DFT results

SnC<sub>5</sub>Si<sub>2</sub> [P3m1] was studied in DFT (PBE) (remark: without LO-TO splitting), where its highest Γ-point phonon frequency equals 967 1/cm.

As<sub>2</sub>Si<sub>3</sub>O<sub>9</sub> [P6<sub>3</sub>/m] was studied in r2SCAN+rVV10 (remark: doubtful: it includes the strain energy of another functional's geometry), where its formation energy equals -2.42 eV/atom.

TiBi<sub>2</sub>MgO<sub>6</sub> [R-3] (+3% biaxial strain in the (0001) plane, other dimensions held) was studied in B3LYP, where its calculated direct gap E<sub>g</sub>,dir equals 4.292 eV.

Ba2ScNbO6 [Pmm2] was studied in r2SCAN meta-GGA, where its electron effective mass equals 0.98 m₀.

Within TPSS, SnSSe [C2] (remark: doubtful: it includes the strain energy of another functional's geometry) is found to have a formation energy of -0.43 eV/atom.

Within DFT (PBEsol), NbHfN<sub>2</sub> [P-3m1] (remark: doubtful) is found to have a N(E) within ~0.2 eV of E<sub>F</sub> of 0.282 states/eV per atom.

Within r2SCAN meta-GGA, MnCs<sub>3</sub>F<sub>5</sub> [P4/mbm] is found to have a magnetization M of 0.56 μB/atom.

Within SevenNet-0 (machine-learned potential), ZnMgNF [P-6m2] is found to have a formation energy of -1.23 eV/atom.